boron nitride, primary knock-on boron atom, h-BN structure, bonded to 3 N, 192-atom cell, 0 K, r2SCAN+rVV10 lattice parameters, PKA direction [1 -0.49 -0.51 -0.02] in four-index notation, 31° off-bond, 0.1 Å impact parameter on the B atom 2.5 Å ahead, individual trajectory, recoil energy 67.5 eV by DFT (r2SCAN) (remark: not checked against measurements) -> energy stored in the relaxed damage 14.57 eV
antiparallel-stacked GaTe bilayer (GaSe structure) in AbbA/BaaB stacking, anion positions in capital letters, lowest atomic plane first by optB86b-vdW (remark: not checked against measurements) -> valence band maximum relative to the vacuum above -5.083 eV, conduction band minimum relative to the vacuum above -4.243 eV
the gas-phase addition W((CH3)3CN)2(N(CH3)2)2 + NH3 → W((CH3)3CNH)((CH3)3CN)(N(CH3)2)2(NH2) by ωB97X-D3(BJ) -> H-N distance (broken bond, in the product) 3.84 Å, H-N Mayer bond order (broken bond, in the product) 0.00, W-N distance (new bond in the product) 1.98 Å, W-N Mayer bond order (new bond in the product) 1.23, H-N distance (new bond in the product) 1.01 Å, H-N Mayer bond order (new bond in the product) 0.92
cobalt metal (#194), uniaxial strain ε_zz, z ⊥ (10-10), ε_xx = ε_yy = ε_xy = 0 by DFT-PBEsol -> true tensile stress (at 1.2% tensile strain) 4.73 GPa, true tensile stress (at 3% tensile strain) 11.0 GPa, true tensile stress (at 6% tensile strain) 19.5 GPa, true tensile stress (at 9% tensile strain) 26.1 GPa, true tensile stress (at 12% tensile strain) 30.8 GPa